## TiRhCu2 (I4/mmm), (100) surface, 7.1 Å film
r2SCAN results
mean nearest-neighbour distance: 2.454 Å
height difference between the highest and lowest nuclei in the film: 5.275 Å
separation of the closest pair of atoms: 2.393 Å

## LuVNO (P4/mmm)
PBEsol+DMFT results
largest paramagnetic-state d-shell local moment at long times: 2.814 Bohr magnetons
largest instantaneous d-shell magnetic moment: 2.923 Bohr magnetons